At the PBE0-D3(BJ) level, gaseous BiMe2(iPr) shows a minimum Bi-C distance from the central atom to a ligand of 2.252 Å, a longest bismuth-carbon distance from centre to ligand of 2.274 Å, an intrinsic atomic orbital partial charge on the central bismuth of 0.69 e and a central-atom Bi charge from Bader charge analysis of 0.92 e.

According to ωB97X-D3(BJ), the reactant complex of the gas-phase reaction Ti(N(CH3)2)4 + C6H5OH → Ti(OC6H5)(N(CH3)2)3 + HN(CH3)2 (singlet; second reactant: a molecular model of a phenolic hydroxyl; surface modeled: an oxidised carbon mask, or a resist) has a H-N internuclear distance for the bond formed in going from reactants to products of 1.84 Å and a bond order (Mayer) of the H–N bond formed on going from reactants to products of 0.09.

According to HSE06, Br on O's site in α-SnO (P4/nmm) (with the pure elements as reservoirs) (remark: an unsure finite-size correction; not checked against measurements) has a formation energy (EF = Eg/2) of 4.25 eV, a most stable charge state with the Fermi level at midgap of 1 e and a defect formation energy at the valence band maximum (q = +1) of 4.08 eV.

According to r2SCAN-D4/SMD//B3LYP-D4, the aqueous cleavage of the Ge-Ge bond of GeH3-GeH3 (a cluster model of germanium) by F⁻ (3 extra explicit H2O, [etchant] = 1 M, direct route, no adduct) (remark: this method missed its lab check) has a Gibbs free energy of the reactant complex relative to the separated reactants at 25 °C of 31.0 kJ mol⁻¹, a Gibbs energy of the first intermediate relative to the separated reactants (with the bond broken and a new group on the center, 25 °C) of 133.4 kJ/mol, a Gibbs energy of the 2nd intermediate with respect to the infinitely separated reactants at 25 °C (bond ruptured, new group attached to the centre) of 133.2 kJ mol⁻¹, a ΔG(separated reactants → H-transfer TS3) at 25 °C of 139.5 kJ mol⁻¹ and a product-complex free energy at 25 °C, referenced to the free reactants of 60.5 kJ mol⁻¹.

According to r2SCAN, substitutional Cu on the Ge site at the 30° Shockley partial dislocation in germanium (Fd-3m, no. 227) (Burgers vector 1/6⟨112⟩, line along ⟨110⟩, glide plane (111), core structure: glide set, with its core atoms paired along the line, one defect per 16.1 Å of line) has a nearest-neighbor distance of Cu in bulk, q = -2 of 2.3 Å, a net charge on the copper atom from Löwdin population analysis, for the bulk defect with total charge -2 of 0.80 e and a Hirshfeld μ(Cu), bulk site, charge state -2 of 0.14 Bohr magnetons.

At the rev-vdW-DF2 level, SiF3 adsorbate on PtSi(011) with Si termination, indexed with axes b < a < c shows a shortest bond from adsorbate Si to surface Si of 2.33 Å and a fluorine–silicon bond length in the adsorbate of 1.59 Å.

At the PBEsol at r2SCAN's lattice level, an interstitial carbon atom in alpha-quartz silicon dioxide (P3_221, no. 154) (charge 0, C1 symmetry, local vibrational mode: the 2nd highest of 2, an asymmetric Si-C-Si stretch, in a phonon gap) (remark: its lab check passed, but had no case like this) shows a harmonic vibrational frequency of 991 cm⁻¹.

At the optB88-vdW//rev-vdW-DF2 level, RuCp2 adsorbed on Al-terminated RuAl(100) precovered with 5.0 C2H5 per nm² (surface cell area 1.61 nm²) (remark: the same calculation in rev-vdW-DF2 missed its lab check on clean surfaces) shows an energy of adsorption (negative = exothermic) of -0.65 eV and an E_ads − E_ads(clean surface), positive if weaker of 0.00 eV.

At the r2SCAN level, a Ga atom (bonded to 4 O at 1.84 to 1.91 Å) in a-InGaZnO4 (cooling rate 3 K/ps) (undefected host, quenched structure no. 8) (remark: such values missed their lab check; a learned potential made the glass) shows a ⁷¹Ga quadrupolar coupling constant C_Q of -20.6 MHz and an electric-field-gradient (EFG) asymmetry η of 0.38.

At the HSE06 on r2SCAN geometries level, an O atom (bonded to 4 Zn; 2.85 Å from the defect) at an O vacancy holding one H (charge -1; as H on metal; the missing O was bonded to 2 Ga and 1 Zn; nearest metals Zn at 1.6 Å, Ga at 1.8 Å, Zn at 3.0 Å, Ga at 3.2 Å and Zn at 3.3 Å) in amorphous ternary oxide containing gallium and zinc in a mole ratio of 1 to 2 (remark: such values missed their lab check; a learned potential made the glass; metals trap two of the electrons, and in HSE06 such forms are almost never as stable as charge +1) shows a NQCC C_Q for ¹⁷O of -2.08 MHz.

At the PBEsol level, sulfur as an impurity at the asymmetrical 70° (10 -6 -4 1)//(8 -6 -2 -9) boundary in h.c.p. ruthenium (energetically lowest configuration sampled, 3.97 solute atoms per square nanometre) (remark: not checked against measurements; the solute changed the boundary's structure; a lower structure may exist) shows a segregation energy from its most stable site in bulk Ru, mean per solute atom (negative if bound) of -3.21 eV.

According to r2SCAN+rVV10 on rescaled rev-vdW-DF2 geometries, a substitutional Cu atom in the topmost atomic layer of the stepped Mo(321) surface (remark: the same calculation in rev-vdW-DF2 missed its lab check on pure metals; run without spin, though it may be magnetic) has an E_f(Cu_Mo) with respect to solid Cu and Mo of -0.21 eV and an E_seg (vs. equivalent site 4.0 Å deep, negative when this site is preferred) of -1.38 eV.

At the scalar-relativistic r2SCAN level, the Ar + Rb system (two neutral atoms in free space) (lowest-energy state found, zero impact parameter, as a function of c.m. collision energy) (remark: not checked against measurements) shows a distance of closest approach at 1000 eV of 0.540 Å and a distance of closest approach at 3000 eV of 0.3662 Å.

According to r2SCAN, the antipolar Pbca phase of ZrO2 with 6.25% Ge substitution on the cation sublattice (Zr30Ge2O64 SQS supercell, one configuration, matched to the polar phase's (111) plane at -1% biaxial strain, own lowest-energy orientation) (remark: not checked against measurements) has a smallest of the three pseudocubic lattice parameters of 5.028 Å, an intermediate pseudo-cubic cell parameter of 5.067 Å and a longest pseudocubic lattice parameter of 5.252 Å.

According to r2SCAN, phosphorus on the aluminum site in 2H-aluminum nitride (in the q = +2 charge state) has a nearest-neighbor P–N distance (4 N atoms) of 1.69 Å and a force constant k of the P–N stretch (4 nearest N atoms) of 13.7 eV/Å².

According to rev-vdW-DF2, BHF adsorbed on W(110) (remark: this method missed its lab check) has a formation energy w.r.t. BH3(g) + HF(g) + H2(g) of -3.27 eV.